DFT results

Calculations on a neutral Ti-site vacancy (site 3 of 3) in Si4TaTi3 [Pmmm, #47] (32 atoms/cell) with PBEsol yield a DOS within ~0.4 eV of EF of 0.591 states/eV per atom.
With SevenNet-0 (machine-learned potential), we obtain for Al4BSb3As2 [Cm] a cell volume per atom of 24.5 Å³/atom.